Computed values

1. CuPdSe2 [Pmna]: r2SCAN unscreened plasma energy of free electrons 3.04 eV, least unscreened plasma energy over polarisations 2.28 eV, lowest plasmon 17.57 eV, sunlight absorbed by an opaque piece 59 %, daylight through a 10 nm film 37 %, width of hyperbolic range 0.00 eV
2. Ti4PTe5 [C2/m]: r2SCAN unscreened plasma energy of free electrons 2.12 eV, least unscreened plasma energy over polarisations 1.25 eV, lowest plasmon 18.11 eV, sunlight absorbed by an opaque piece 53 %, daylight through a 10 nm film 38 %, width of hyperbolic range 0.00 eV
3. RhPd5In6 [Cmmm]: r2SCAN unscreened plasma energy of free electrons 6.58 eV, least unscreened plasma energy over polarisations 6.30 eV, lowest plasmon 11.57 eV, plasmonic quality −ε1/ε2 at 633 nm 0.46, sunlight absorbed by an opaque piece 32 %, daylight through a 10 nm film 48 %
4. CaYCuSi3 [Fmmm]: r2SCAN unscreened plasma energy of free electrons 3.16 eV, least unscreened plasma energy over polarisations 2.47 eV, lowest plasmon 14.88 eV, sunlight absorbed by an opaque piece 54 %, daylight through a 10 nm film 23 %, width of hyperbolic range 0.00 eV
5. Ca2AuGe3 [Fmmm]: r2SCAN unscreened plasma energy of free electrons 2.04 eV, least unscreened plasma energy over polarisations 1.68 eV, lowest plasmon 13.40 eV, sunlight absorbed by an opaque piece 54 %, daylight through a 10 nm film 22 %, width of hyperbolic range 0.00 eV
6. Sr3Rh7Si2 [R-3m]: r2SCAN unscreened plasma energy of free electrons 2.89 eV, least unscreened plasma energy over polarisations 2.77 eV, lowest plasmon 10.91 eV, plasmonic quality −ε1/ε2 at 633 nm 0.55, sunlight absorbed by an opaque piece 37 %, daylight through a 10 nm film 30 %
7. Sc2Cu2Zn [Immm]: r2SCAN unscreened plasma energy of free electrons 4.13 eV, least unscreened plasma energy over polarisations 3.91 eV, lowest plasmon 13.19 eV, plasmonic quality −ε1/ε2 at 633 nm 0.78, sunlight absorbed by an opaque piece 35 %, daylight through a 10 nm film 38 %
8. Ca3MgGa3 [Cmcm]: r2SCAN unscreened plasma energy of free electrons 3.29 eV, least unscreened plasma energy over polarisations 2.35 eV, lowest plasmon 11.75 eV, plasmonic quality −ε1/ε2 at 633 nm 0.70, sunlight absorbed by an opaque piece 35 %, daylight through a 10 nm film 37 %
9. YNi2As2 [P4/nmm]: r2SCAN unscreened plasma energy of free electrons 3.98 eV, least unscreened plasma energy over polarisations 3.23 eV, lowest plasmon 17.99 eV, sunlight absorbed by an opaque piece 44 %, daylight through a 10 nm film 26 %, width of hyperbolic range 0.00 eV
10. Sr2Ag5Zn4 [Fmmm]: r2SCAN unscreened plasma energy of free electrons 4.74 eV, least unscreened plasma energy over polarisations 4.26 eV, lowest plasmon 8.65 eV, plasmonic quality −ε1/ε2 at 633 nm 1.6, sunlight absorbed by an opaque piece 24 %, daylight through a 10 nm film 41 %
11. Zn2Ga9Al [P4/mmm]: r2SCAN unscreened plasma energy of free electrons 11.50 eV, least unscreened plasma energy over polarisations 11.06 eV, lowest plasmon 13.71 eV, plasmonic quality −ε1/ε2 at 633 nm 2.5, sunlight absorbed by an opaque piece 7 %, daylight through a 10 nm film 10 %
12. AcSnH [Cmcm]: r2SCAN unscreened plasma energy of free electrons 2.46 eV, least unscreened plasma energy over polarisations 1.55 eV, lowest plasmon 12.80 eV, sunlight absorbed by an opaque piece 55 %, daylight through a 10 nm film 30 %, width of hyperbolic range 0.00 eV
13. ScHfAu6 [Pmm2]: r2SCAN unscreened plasma energy of free electrons 4.39 eV, least unscreened plasma energy over polarisations 3.94 eV, lowest plasmon 11.56 eV, sunlight absorbed by an opaque piece 42 %, daylight through a 10 nm film 30 %, width of hyperbolic range 0.00 eV
14. PtInTeO6 [P42nm]: r2SCAN unscreened plasma energy of free electrons 2.39 eV, least unscreened plasma energy over polarisations 0.97 eV, sunlight absorbed by an opaque piece 71 %, daylight through a 10 nm film 72 %, width of hyperbolic range 0.06 eV, mean interband ε2 from 800 to 2500 nm 6.8
15. Na9Sn4 [P63/mmc]: r2SCAN unscreened plasma energy of free electrons 2.77 eV, least unscreened plasma energy over polarisations 1.58 eV, lowest plasmon 9.77 eV, sunlight absorbed by an opaque piece 56 %, daylight through a 10 nm film 31 %, width of hyperbolic range 0.01 eV
16. Pt2SnBi3 [Pm]: r2SCAN+rVV10 unscreened plasma energy of free electrons 4.38 eV, least unscreened plasma energy over polarisations 3.33 eV, lowest plasmon 15.63 eV, sunlight absorbed by an opaque piece 38 %, daylight through a 10 nm film 14 %, width of hyperbolic range 0.00 eV
17. SrPdAuAl2 [P4/nmm]: r2SCAN unscreened plasma energy of free electrons 4.83 eV, least unscreened plasma energy over polarisations 3.76 eV, lowest plasmon 12.71 eV, plasmonic quality −ε1/ε2 at 633 nm 0.54, sunlight absorbed by an opaque piece 31 %, daylight through a 10 nm film 30 %
18. LaAg [Cmcm]: r2SCAN unscreened plasma energy of free electrons 3.34 eV, least unscreened plasma energy over polarisations 3.25 eV, lowest plasmon 10.75 eV, plasmonic quality −ε1/ε2 at 633 nm 0.76, sunlight absorbed by an opaque piece 38 %, daylight through a 10 nm film 40 %
19. Sc6GeAs2Se3 [C2/m]: r2SCAN unscreened plasma energy of free electrons 4.04 eV, least unscreened plasma energy over polarisations 3.83 eV, lowest plasmon 17.82 eV, sunlight absorbed by an opaque piece 61 %, daylight through a 10 nm film 41 %, width of hyperbolic range 0.00 eV
20. TmIr [Pm-3m]: r2SCAN unscreened plasma energy of free electrons 4.43 eV, lowest plasmon 11.98 eV, plasmonic quality −ε1/ε2 at 633 nm 1.1, sunlight absorbed by an opaque piece 34 %, daylight through a 10 nm film 45 %, mean interband ε2 from 800 to 2500 nm 55
21. La2Ni2SbP [P-6m2]: r2SCAN unscreened plasma energy of free electrons 2.70 eV, least unscreened plasma energy over polarisations 1.46 eV, lowest plasmon 13.60 eV, sunlight absorbed by an opaque piece 55 %, daylight through a 10 nm film 33 %, width of hyperbolic range 0.00 eV
22. Sc5NiPd4 [P4/mmm]: r2SCAN unscreened plasma energy of free electrons 6.25 eV, least unscreened plasma energy over polarisations 5.91 eV, lowest plasmon 11.00 eV, plasmonic quality −ε1/ε2 at 633 nm 0.58, sunlight absorbed by an opaque piece 38 %, daylight through a 10 nm film 55 %
23. Y2Rh5CuSi2 [P4/mbm]: r2SCAN unscreened plasma energy of free electrons 3.08 eV, least unscreened plasma energy over polarisations 2.51 eV, lowest plasmon 13.69 eV, plasmonic quality −ε1/ε2 at 633 nm 0.21, sunlight absorbed by an opaque piece 43 %, daylight through a 10 nm film 25 %
24. La3Rh4Ge2 [C2/m]: r2SCAN unscreened plasma energy of free electrons 2.92 eV, least unscreened plasma energy over polarisations 2.02 eV, lowest plasmon 12.51 eV, sunlight absorbed by an opaque piece 45 %, daylight through a 10 nm film 23 %, width of hyperbolic range 0.00 eV
25. Ag3ZnGa3 [P63/m]: r2SCAN unscreened plasma energy of free electrons 5.71 eV, least unscreened plasma energy over polarisations 5.00 eV, lowest plasmon 11.37 eV, plasmonic quality −ε1/ε2 at 633 nm 1.2, sunlight absorbed by an opaque piece 18 %, daylight through a 10 nm film 14 %
26. PtAg3Au4 [Immm]: r2SCAN unscreened plasma energy of free electrons 6.95 eV, least unscreened plasma energy over polarisations 6.14 eV, plasmonic quality −ε1/ε2 at 633 nm 1.1, sunlight absorbed by an opaque piece 25 %, daylight through a 10 nm film 37 %, width of hyperbolic range 0.00 eV
27. Y2Au3Si [Pmm2]: r2SCAN unscreened plasma energy of free electrons 4.69 eV, least unscreened plasma energy over polarisations 3.57 eV, lowest plasmon 12.16 eV, plasmonic quality −ε1/ε2 at 633 nm 0.22, sunlight absorbed by an opaque piece 42 %, daylight through a 10 nm film 33 %
28. Y4Pt3Zn [Imm2]: r2SCAN unscreened plasma energy of free electrons 3.02 eV, least unscreened plasma energy over polarisations 2.07 eV, lowest plasmon 13.07 eV, plasmonic quality −ε1/ε2 at 633 nm 0.67, sunlight absorbed by an opaque piece 39 %, daylight through a 10 nm film 41 %
29. CaZrBi [I4/mmm]: r2SCAN+rVV10 unscreened plasma energy of free electrons 3.20 eV, least unscreened plasma energy over polarisations 1.63 eV, lowest plasmon 14.27 eV, sunlight absorbed by an opaque piece 57 %, daylight through a 10 nm film 46 %, width of hyperbolic range 0.03 eV
30. CaMgAg [C2/m]: r2SCAN unscreened plasma energy of free electrons 5.18 eV, least unscreened plasma energy over polarisations 4.36 eV, lowest plasmon 8.79 eV, plasmonic quality −ε1/ε2 at 633 nm 1.7, sunlight absorbed by an opaque piece 20 %, daylight through a 10 nm film 43 %
31. Ba3Sn4Bi4 [Immm]: r2SCAN+rVV10 unscreened plasma energy of free electrons 2.91 eV, least unscreened plasma energy over polarisations 2.23 eV, lowest plasmon 11.01 eV, sunlight absorbed by an opaque piece 46 %, daylight through a 10 nm film 21 %, width of hyperbolic range 0.00 eV
32. LaSc3Pt2 [Pmc21]: r2SCAN unscreened plasma energy of free electrons 1.78 eV, least unscreened plasma energy over polarisations 1.50 eV, lowest plasmon 12.31 eV, plasmonic quality −ε1/ε2 at 633 nm 0.20, sunlight absorbed by an opaque piece 45 %, daylight through a 10 nm film 31 %